Task: estimate the HSE06 result for fluorine at an interstitial site next to barium incorporated on the hafnium sublattice (F_{i}–Ba_{Hf}) in m-HfO2 (charge 0, spin 1/2, about C1 symmetry, nucleus: O with 3 Hf at 2.06 to 2.18 Å and 1 Ba at 2.52 Å, 4.79 Å from the atom with the most spin) (remark: a lower, rearranged state exists).
Answer: isotropic ¹⁷O hyperfine coupling a -5.12 MHz, axial ¹⁷O hyperfine coupling b (A∥ = a + 2b) -2.44 MHz, quadrupole coupling eQVzz/h of ¹⁷O 0.42 MHz, field-gradient asymmetry η 0.86, net spin on the atom (in its Voronoi cell) 0.014 electrons and net s spin on the atom (in its PAW sphere) 0.001 electrons

Q: What does PBEsol ΔSCF on HSE06 geometries give for a Si atom (bonded to 3 O at 1.60 to 1.61 Å and 1 F at 1.60 Å; bonded to the added F; 2.6 Å into the amorphous SiO2 from the interface at the Si face (0001) of 4H-SiC) at an O vacancy with added F (charge 0; spin moment 1 μB; 1.0 Å into the amorphous SiO2 from the interface at the Si face (0001) of 4H-SiC) in a stack of SiO2 on 4H-SiC(0001) and (000-1) (remark: atoms' shifts narrowly missed their lab check; one small model of the interface; the mean of any spin-split line; the frozen core made Si's shifts 12% too large in test molecules; includes this model's interface dipole)?
A: The core-level Si 2p binding-energy shift (relative to the mean line inside the 4H-SiC without the defect) is 2.82 eV.

Q: What does LAK on r2SCAN geometries give for a Ga atom (neighbours O at 1.86, 1.93, 2.01 and 2.02 Å; H at 1.64 Å; nearest metal Zn at 3.11 Å; 1.64 Å from the defect) at interstitial H (charge -1; as H on metal; nearest metals Ga at 1.6 Å, In at 2.2 Å, Zn at 2.6 Å, Zn at 2.7 Å and Ga at 3.6 Å) in amorphous In-Ga-Zn-O (In:Ga:Zn = 1:1:2) (remark: such values missed their lab check; a learned potential made the glass; usually not the lowest form at this charge; includes a lasting rearrangement of the glass)?
A: The quadrupole coupling C_Q of ⁷¹Ga is -16.7 MHz and the field-gradient asymmetry η is 0.44.

Q: What does B3LYP-D4/C-PCM give for the intermediate in the aqueous cleavage of the Si-O bond of Si(CH3)(OH)2-OSiH3 (a cluster model of a low-k organosilicate) by acid hydrolysis with H3O⁺ (2 further explicit waters, etchant at 1 mol/L, associative path; at this point: adduct)?
A: The Si-O distance (bond to the leaving group) is 1.917 Å.

Q: What does PBEsol give for randomly placed Ti atoms on Al sites in tetragonal TiAl3 in No. 139 (D022 structure, 12.0 per 100 lattice sites, or 16% of the Al sites, begun with parallel moments) (remark: from only two cells; relaxed without spin)?
A: The mean size of an atom's magnetic moment is 0.00 μB and the largest size of an atom's magnetic moment is 0.15 μB.

Task: estimate the r2SCAN result for a Zn atom (bonded to 4 O; 2.05 Å from the defect) at an O vacancy with one H 3.6 Å away (charge -1; as H on metal; the missing O was bonded to 1 In and 3 Zn; the metals nearest to the vacant site are In at 2.0 Å, Zn at 2.1 Å, In at 2.4 Å, In at 2.6 Å and Zn at 3.1 Å) in amorphous In-Zn oxide (In:Zn = 1:1) (remark: such values missed their lab check; a learned potential made the glass; it may ionize in a larger cell; metals trap two of the electrons, and in HSE06 such forms are almost never as stable as charge +1).
Answer: quadrupole coupling C_Q of ⁶⁷Zn 18.6 MHz and field-gradient asymmetry η 0.43

Q: What does transition-state theory on r2SCAN+rVV10 give for the reaction Si-Si + HBr → Si-Br + H-Si of one molecule with one Si-Si bond in hydrogenated a-SiC containing 42 atom % H (Si40C44H60 supercell) (at one 2.39 Å bond picked as typical, with the attacked Si bonded to 1 H, 2 C and 1 Si, and the leaving Si to 2 C and 2 Si at angles of 95°, 115° and 130° to the bond) (remark: not checked against measurements; the glass is a bond-switching model; may be several orders of magnitude too high; the highest of 2 saddles; no tunnelling or back reaction)?
A: The log10 of the rate constant in s⁻¹ (once the molecule is beside the bond, 25 °C) is -17.3 and the log10 of the rate per bond in s⁻¹ (in equilibrium with the gas at 1 bar, 25 °C) is -34.8.

Task: estimate the RPBE//rev-vdW-DF2 result for the reaction SiH2Cl2* → SiH2Cl* + Cl* on Si-terminated tetragonal WSi2(112) precovered with 18.5 W per nm² (1.24 nm² cell) (remark: the surface itself rearranges; an adsorbed state may be short-lived; it may split as it lands; the layer is metastable; only an estimate, as no saddle converged; further bonds break past the saddle).
Answer: activation barrier from the adsorbed reactant 0.06 eV